First-principles data

With r2SCAN meta-GGA, we obtain for a neutral O interstitial in BaVO2H [P4/mmm] (30-atom cell) a maximum displacement of a host atom from its unrelaxed position of 0.987 Å.
With r2SCAN meta-GGA, we obtain for a neutral P self-interstitial in NaCl-type PYb (32-atom host supercell) a maximum displacement of a host atom from its unrelaxed position of 0.326 Å.
Calculations on a neutral Lu self-interstitial in Lu2O4Zn [C2/m] (28-atom host supercell) with HSE06 hybrid DFT yield a maximum displacement of a host atom from its unrelaxed position of 1.616 Å.
Calculations on neutral interstitial He in AsPdY [P4/nmm] (24-atom host supercell) with r2SCAN meta-GGA yield a maximum displacement of a host atom from its unrelaxed position of 0.080 Å.
Calculations on neutral interstitial Cu in AlF6Rb3 [I4/m] (30-atom host supercell) with DFT (PBEsol) yield a maximum displacement of a host atom from its unrelaxed position of 1.500 Å.
With r2SCAN meta-GGA, we obtain for a neutral O self-interstitial in O4V2Zn [P3m1] (42-atom host supercell) a maximum displacement of a host atom from its unrelaxed position of 1.266 Å.
With r2SCAN meta-GGA, we obtain for neutral interstitial He in Ge6Se5Te [Cm] (36-atom host supercell) a maximum displacement of a host atom from its unrelaxed position of 0.410 Å.
With rVV10, we obtain for a neutral O self-interstitial in BrFeO [P2/c] (24-atom host supercell) a maximum displacement of a host atom from its unrelaxed position of 1.024 Å.
With r2SCAN meta-GGA, we obtain for neutral interstitial H in CuO6Pd3 [R3] (40-atom host supercell) a maximum displacement of a host atom from its unrelaxed position of 0.449 Å.
Calculations on a neutral Se self-interstitial in MgSe2Te4Zn5 [P3m1] (36-atom host supercell) with r2SCAN meta-GGA yield a maximum displacement of a host atom from its unrelaxed position of 0.806 Å.
Calculations on a neutral Se self-interstitial in ordered GaTe0.125Se0.625S0.25 [P3m1] (48-atom host supercell) with r2SCAN+D3(BJ) yield a maximum displacement of a host atom from its unrelaxed position of 1.712 Å.
With DFT (PBEsol), we obtain for a neutral Cd vacancy in Cs2Cd2SPo2 [C2/m] (28-atom cell) a maximum displacement of a host atom from its unrelaxed position of 0.334 Å.
Calculations on a neutral Cu interstitial in RuPt2CuAl2 [P-4m2] (24-atom cell) with r2SCAN meta-GGA yield a maximum displacement of a host atom from its unrelaxed position of 2.415 Å.
With r2SCAN meta-GGA, we obtain for a neutral Ga self-interstitial in AlAs2Ga2P [C2] (48-atom host supercell) a maximum displacement of a host atom from its unrelaxed position of 0.215 Å.
Calculations on a neutral Ca self-interstitial in CaPd2Sn [P63/mmc] (32-atom host supercell) with r2SCAN meta-GGA yield a maximum displacement of a host atom from its unrelaxed position of 0.741 Å.
Calculations on neutral interstitial O in TiW2 [I4/mmm] (27-atom host supercell) with r2SCAN meta-GGA yield a maximum displacement of a host atom from its unrelaxed position of 0.406 Å.
With r2SCAN meta-GGA, we obtain for neutral interstitial O in MoN5TaW3 [P3m1] (40-atom host supercell) a maximum displacement of a host atom from its unrelaxed position of 0.715 Å.
Calculations on a neutral O interstitial in Ga4PAs2Sb [P-42m] (32-atom cell) with HSE06 hybrid DFT yield a maximum displacement of a host atom from its unrelaxed position of 0.533 Å.
Calculations on neutral interstitial H in CdPb3S5Sn [Cm] (30-atom host supercell) with r2SCAN meta-GGA yield a maximum displacement of a host atom from its unrelaxed position of 0.347 Å.
With r2SCAN meta-GGA, we obtain for a neutral S self-interstitial in ordered Cd0.5Zn0.5S [P-4m2] (32-atom host supercell) a maximum displacement of a host atom from its unrelaxed position of 1.104 Å.
Calculations on neutral interstitial O in Hf3Pd4 [R-3] (28-atom host supercell) with r2SCAN meta-GGA yield a maximum displacement of a host atom from its unrelaxed position of 0.280 Å.
Calculations on a neutral Ti vacancy in ZrTiFe2 [P4/mmm] (32-atom cell) with r2SCAN meta-GGA yield a maximum displacement of a host atom from its unrelaxed position of 0.176 Å.
With r2SCAN meta-GGA, we obtain for neutral interstitial H in AuGa2SrZn [I-4m2] (25-atom host supercell) a maximum displacement of a host atom from its unrelaxed position of 0.237 Å.
With r2SCAN meta-GGA, we obtain for neutral Mg on the Rh site (site 2 of 4) in LaMg3Rh8 [Cm] (36-atom host supercell) a maximum displacement of a host atom from its unrelaxed position of 0.096 Å.